Calculated properties

When Au2BrI in Amm2 (-2% biaxial strain in the (010) plane) is calculated with PBE+D3(BJ) (remark: doubtful), the elastic strain energy is 9.501 meV per atom.